Calculated properties

r2SCAN-D4/SMD//B3LYP-D4 run on the aqueous cleavage of the In-Sb bond of InCl2(H2O)-SbH2 (a cluster model of InSb) by water, 3 further explicit waters, in pure water, hydrolysis (remark: this method missed its lab check; the change with temperature is unreliable; the metal has fewer neighbors than in many solids, so may react far more easily than its film; the metal may hold too few waters; ωB97M-V's barriers on metals are below measured ones) finished: log10 k (Eyring, per bond, k in s⁻¹, 80 °C, pure water) = -4.8, log10 k (Eyring, per bond, k in s⁻¹, 160 °C, pure water) = -3.1